Cr-Mo-Ru compound CrMo$_{3}$Ru$_{2}$ (No. 166), +2.4% equibiaxial strain in (11$\bar{2}$0), other strain components zero
functional: HISS
E$_{strained}$ − E$_{unstrained}$: 32.07 meV atom⁻¹
mean biaxial stress (tension positive): 14.18 GPa